DFT results

formula, case, functional, remark, harmonic wavenumber [cm-1], harmonic wavenumber with D in place of H [cm-1]
α-cristobalite SiO2(101) with a single-silanol density of 4.9 nm⁻², "band of the Si-O stretch of OH bonded to Hf and Si (one mode per cell) at the reacting site after the step Hf-O-H* + SiH3(NiPr2) → Hf-O-SiH3* + HNiPr2 (earlier: HfCl4 binds at O-H and loses Cl as HCl, then H2O replaces the grafted group's Cl with OH, releasing HCl (three times)), 1.6 nm² supercell", r²SCAN+rVV10, such values missed their lab check in r2SCAN+rVV10; the product may have lower forms, 852, 858